Computed values

Ga6PAs2Sb3 [Cm], neutral point defect Sb_As (site 2 of 2), 36-atom cell, chemical potentials of the pure elements
functional: optB88-vdW
remark: doubtful: it includes the strain energy of another functional's geometry
formation energy: 0.8 eV

Al3Ga2In3As8 [P222]
functional: r2SCAN
lattice constant a: 5.820 Å
lattice constant b: 5.831 Å
lattice constant c: 11.70 Å

TaNbIn [I4mm], Pb substituting for In, 1 in 9
functional: mBEEF
remark: doubtful: it includes the strain energy of another functional's geometry
substitution energy: 0.3 eV

GaAl2As3 [Pm]
functional: PET-MAD-S 1.6 (machine-learned potential)
shear modulus (Hill average): 39.87 GPa
Young's modulus (Hill average): 99.81 GPa
Poisson's ratio (Hill average): 0.252
Vickers hardness (empirical estimate): 6.020 GPa